Calculated properties

ωB97M-V/SMD//B3LYP-D4 run on Si-N hydrolysis step in acidic wet etching of SiCN (modeled by the Si(NH2)3-NHSi(CH3)3 cluster) with aqueous H3O⁺, 3 further explicit waters, etchant at 1 mol/L, associative path (remark: this method missed its lab check; the vibrations don't confirm a saddle) finished: electronic energy of the sixth transition state relative to the separated reactants (Si-N breaks) = -110.4 kJ/mol